Relaxed structures from a DFT study of an O vacancy near the interface of amorphous SiO2 on β-Ga2O3(-201)

They can include metastable forms and reference structures, such as a clean host or a free molecule. Learned potentials proposed many of the starting structures, and made any amorphous part.

A reaction's end (Ga60HO155Si33, charge +1), relaxed in HSE06:
249
Lattice="10.5862 0 0 0.3246 10.5813 0 0 0 27.0751" pbc="T T T"
Ga 4.144 6.883 0.335
Ga 7.807 0.453 0.462
Ga 10.226 2.826 0.691
Ga 1.77 4.741 0.72
O 9.706 1.03 0.801
O 3.512 5.211 0.866
O 5.863 7.336 0.9
O 1.397 3.008 1.138
O 8.99 6.544 1.063
Ga 6.585 9.049 1.116
O 2.028 0.319 1.225
O 2.98 8.041 1.335
O 10.575 8.927 1.251
O 6.897 1.706 1.395
O 6.299 4.534 1.44
O 4.091 2.412 1.489
O 9.067 3.868 1.578
O 5.156 10.124 1.559
O 0.834 5.991 1.688
Ga 4.569 4.124 2.223
Ga 0.126 0.092 2.281
Ga 5.29 1.245 2.34
Ga 7.42 3.277 2.298
Ga 6.6 6.184 2.268
Ga 2.468 2.112 2.443
Ga 3.551 9.605 2.406
Ga 1.559 7.485 2.503
Ga 9.097 8.401 2.493
Ga 9.707 5.44 2.568
O 7.279 8.108 2.897
O 9.476 10.084 3.246
O 0.758 1.527 3.305
O 5.115 5.731 3.347
O 1.67 9.285 3.31
O 2.983 3.692 3.405
O 7.96 5.385 3.437
O 3.457 0.748 3.466
O 5.776 2.926 3.454
O 10.118 7.24 3.499
O 6.357 0.161 3.636
O 8.537 2.294 3.634
O 0.158 4.363 3.737
O 4.54 8.527 3.667
O 2.386 6.49 3.816
Ga 8.01 0.651 4.198
Ga 10.221 2.683 4.231
Ga 6.179 9.1 4.209
Ga 1.861 4.794 4.292
Ga 4.103 6.863 4.312
Ga 1.549 9.412 5.234
Ga 3.413 0.934 5.323
Ga 5.594 3.089 5.276
Ga 7.771 5.226 5.287
Ga 9.974 7.281 5.386
O 7.294 3.546 5.845
O 3.228 9.825 5.828
O 5.102 1.408 5.859
O 9.467 5.606 5.896
O 1.075 7.752 5.862
O 0.059 0.027 6.008
O 6.583 6.411 6.019
O 8.752 8.498 5.998
O 6.038 9.164 6.045
O 7.901 0.716 6.056
O 2.259 2.14 6.09
O 10.097 2.797 6.088
O 4.437 4.261 6.086
O 1.684 4.904 6.131
O 3.869 7.023 6.131
Ga 9.396 10.037 7.049
Ga 6.098 0.36 7.122
Ga 0.702 1.55 7.098
Ga 8.3 2.462 7.091
Ga 2.901 3.662 7.144
Ga 10.51 4.53 7.144
Ga 5.065 5.787 7.125
Ga 2.1 6.659 7.124
Ga 7.203 7.926 7.091
Ga 4.241 8.798 7.123
O 9.501 1.213 8.092
O 3.282 5.408 8.139
O 0.528 6.09 8.121
O 5.461 7.556 8.093
O 2.694 8.203 8.115
O 7.616 9.677 8.072
O 4.853 10.36 8.091
O 6.771 1.879 8.154
O 1.105 3.307 8.175
O 8.947 3.945 8.177
O 10.423 8.943 8.244
O 1.711 0.476 8.319
O 6.111 4.713 8.319
O 8.257 6.812 8.28
O 3.932 2.604 8.382
Ga 9.936 7.282 8.847
Ga 7.781 5.154 8.919
Ga 1.518 9.385 8.87
Ga 3.383 0.938 8.98
Ga 5.606 3.061 8.977
Ga 9.36 1.326 9.941
Ga 7.437 9.811 9.95
Ga 3.14 5.515 9.999
Ga 5.281 7.665 9.962
Ga 0.962 3.415 10.057
O 7.005 8.082 10.397
O 9.161 10.233 10.398
O 4.837 5.961 10.467
O 0.425 1.758 10.581
O 2.643 3.866 10.618
O 9.827 7.298 10.693
O 4.193 8.91 10.681
O 1.319 9.404 10.698
O 5.986 0.359 10.811
O 3.153 1.133 10.789
O 5.642 3.237 10.826
O 7.675 5.199 10.788
O 2.036 6.759 10.773
O 10.369 4.569 10.942
O 8.328 2.28 11.266
Ga 7.978 7.035 11.618
Ga 10.226 9.165 11.617
Ga 0.502 6.178 11.7
Ga 2.706 8.362 11.743
Ga 5.746 4.917 11.813
Ga 1.493 0.693 11.915
Ga 6.428 1.83 11.971
Ga 3.544 2.791 12.026
Ga 8.777 4.135 11.992
Ga 4.669 10.445 11.952
O 8.646 8.646 12.461
O 10.381 0.165 12.639
O 6.369 6.475 12.632
O 2.945 9.995 12.684
O 4.766 1.58 12.775
O 4.201 4.414 12.831
O 0.688 7.854 12.839
Ga 9.125 1.407 12.925
O 1.928 2.303 12.931
O 1.425 5.152 13.023
O 8.963 5.945 12.953
O 3.656 7.274 13.004
O 6.979 3.685 13.174
O 5.702 9.369 13.175
O 7.485 0.74 13.34
O 9.691 3.096 13.347
Ga 7.476 9.51 13.534
Ga 3.1 5.677 13.589
Ga 0.844 3.535 13.742
Ga 5.384 7.638 13.723
Si 8.4 6.571 14.422
O 7.378 7.85 14.528
Si 0.541 7.879 14.47
Si 6.978 3.866 14.827
O 9.764 7.215 15.049
O 0.835 9.379 14.958
O 1.653 6.864 15.066
O 7.779 5.254 15.165
O 4.811 7.27 15.409
O 7.646 2.554 15.529
O 5.487 3.965 15.495
O 0.748 4.186 15.453
O 9.232 0.397 15.65
O 3.141 5.156 15.64
Si 1.504 5.497 15.946
Si 0.466 10.447 16.103
O 1.124 1.151 16.292
Si 8.076 1.276 16.406
O 3.219 2.797 16.437
Si 4.172 4.094 16.402
Si 4.826 8.052 16.773
O 6.818 0.376 16.903
O 3.875 9.387 16.865
O 6.346 8.509 17.164
Si 2.091 2.015 17.292
O 0.959 5.935 17.376
O 0.504 9.573 17.451
O 8.852 1.718 17.743
O 4.483 4.582 17.921
O 4.231 7.151 18.002
Si 6.707 9.824 18.01
O 2.976 1.067 18.226
O 8.071 4.15 18.182
O 1.261 2.96 18.322
Si 3.779 10.13 18.31
Si 10.757 6.277 18.743
O 9.136 6.436 18.677
Si 4.865 5.913 18.798
O 6.464 6.144 18.799
O 5.331 10.167 18.849
Si 8.413 2.744 18.883
Si 0.981 9.211 18.945
O 7.951 9.557 19.029
Si 7.89 5.485 19.077
O 2.563 9.459 19.177
O 0.737 7.663 19.298
O 7.045 2.244 19.612
Si 0.596 3.46 19.716
O 0.516 5.071 19.742
O 9.689 2.85 19.865
O 10.525 10.084 19.85
O 4.317 5.885 20.325
Si 8.97 9.823 20.254
O 7.898 5.008 20.626
O 1.394 3.073 21.046
O 8.108 0.483 21.118
Si 6.955 1.598 21.101
O 9.042 8.586 21.324
O 5.521 0.912 21.4
O 3.323 10.296 21.76
Si 4.403 5.587 21.926
Si 7.324 4.4 22.008
O 7.384 2.781 22.122
Si 4.13 0.839 22.221
O 3.523 2.31 22.192
O 5.756 4.736 22.174
Si 2.325 3.36 22.321
O 3.037 4.806 22.334
O 0.849 8.835 22.53
Si 9.801 8.738 22.734
Si 2.154 9.796 22.821
O 4.526 6.863 22.923
O 8.304 5.041 23.128
O 1.189 0.6 23.327
O 9.303 10.119 23.477
O 1.443 3.126 23.696
O 9.236 7.546 23.72
O 4.455 0.537 23.779
O 3.006 9.153 24.029
Si 8.252 6.268 24.163
O 6.715 6.635 24.336
Si 0.994 1.75 24.414
Si 5.197 7.177 24.389
O 5.507 8.769 24.601
Si 4.341 9.853 24.661
Si 8.962 0.334 24.865
O 10.019 1.558 24.885
H 9.315 8.645 25.196
O 8.771 5.84 25.608
O 4.261 6.714 25.599
O 7.691 0.736 25.694
O 1.812 1.516 25.799
O 9.658 9.364 25.782
O 3.994 10.312 26.174
O 0.289 7.19 26.337
O 1.515 9.604 26.25
Si 2.217 0.21 26.683
O 10.719 4.601 26.729
Si 9.822 5.995 26.809
Si 0.317 8.721 26.753
